Li2ZrF6 (lithium zirconium fluoride) [P-31m], (10-11)-oriented surface, 12.6 Å thick
functional: HISS
theoretical band gap: 9.81 eV